DFT results

AlN, H–Zr defect pair (H_i–Zr_Al), charge +1, spin 1/2, about Cs symmetry, nucleus: Al with 4 N at 1.88 to 1.90 Å, 3.63 Å from the atom with the most spin | PBEsol on HSE06 geometries (remark: this charge is never the stable one; the isotropic part lacks core polarization) | ²⁷Al isotropic hyperfine coupling constant: 11.2 MHz | ²⁷Al anisotropic hyperfine constant b (A∥ = a + 2b): 0.88 MHz